Crystal & Symmetry & Case & Theory & Remark & ¹⁷⁷Hf Fermi contact hyperfine interaction [MHz] & ¹⁷⁷Hf dipolar HFC A$_{dip}$ (A∥ = A$_{iso}$ + 2A_dip) [MHz] \\
\hline
monoclinic HfO2 & P21/c & Si on Hf's site next to W on Hf's site, charge +1, spin 1/2, about C1 symmetry, nucleus: Hf with 7 O at 2.07 to 2.24 Å, 3.47 Å from the atom with the most spin & DD-PBE0 on HSE06 geometries & hardly checked against measurements for such a metal; the isotropic part lacks core polarization & 9.78 & 0.58 \\